DFT results

We ran rev-vdW-DF2 on the reaction Al(N(CH3)2)2Cl* → Al(N(CH3)2)Cl* + N(CH3)2* on Al/Ir-terminated IrAl(110) (remark: this method puts whole depositions too far uphill) and found that its Δ_rE for separately adsorbed species is 0.08 eV.
We ran r²SCAN+rVV10 on the reaction Hf(MeCp)2Me(OMe) → Hf(MeCp)2(OMe)* + Me* (Hf(MeCp)2Me(OMe) = methoxo(methyl)bis(methylcyclopentadienyl)hafnium) at a full inhibitor layer of 3-hexyne (bound by hexyne → C6H9* + ½ H2; 3.4 per nm²) on W (110), bare (A = 1.48 nm² per cell) (remark: not checked against measurements; a product has no bond to the surface, and might desorb) and found that its energy of the adsorbed products relative to the separated reactants is 0.57 eV.